## La3CuGa3Ge2 (No. 189)
DFT (r2SCAN) results
E_form: -0.68 eV/atom

## Ca8Mn5Ti3O24 (No. 123)
r²SCAN+U results
closest Mn–O contact distance: 1.85 Å
closest Ti–O contact distance: 1.88 Å
closest Ca–O contact distance: 2.63 Å

## Pb2EuS3 (P-3m1)
r²SCAN+rVV10 results
S 3p PDOS per atom integrated over occupied states: 4.7
centroid of the occupied S 3p PDOS (EF = 0): -3.89 eV

## BaCu2SnSeS3 (No. 1)
hybrid DFT (HSE06) results
theoretical electronic band gap: 1.97 eV
experimental value: BaCu2SnSeS3 (P31): band gap 1.8 eV

## Pb2NiNpO8 (No. 65)
r²SCAN+U results
E_form: -1.66 eV/atom

## FeNbO3F (P21/m)
r²SCAN+U results
net magnetic moment μ: 0.00 Bohr magnetons per atom

## K3Dy2YO6 (No. 12)
DFT (r2SCAN) results
density-of-states mass of conduction electrons: 1.5 m₀
conduction band effective density of states Nc at room temperature: 4.7e+19 per cm³
energy of the next conduction band above the lowest one: 0.74 eV
effective mass of a hole (m*h): 2.3 m₀
mdh*: 4.4 m₀
valence-band effective DOS at room temperature: 2.3e+20 per cm³

## Ba2MgAu3Ge4 (P-4m2)
DFT (r2SCAN) results
closest Au–Ge contact distance: 2.65 Å
closest Mg–Ge contact distance: 2.74 Å
closest Ba–Ge contact distance: 3.49 Å